Simulation summary

DFT-r2SCAN run on orthorhombic Co2P finished: dNN(Co–P) = 2.12 Å
DFT-r2SCAN run on Sr2RhIrO6 (space group C2/m, monoclinic), (310) slab, terminated by Sr over O finished: average surface stress (fxx + fyy)/2 (positive in tension) = 1.4 N/m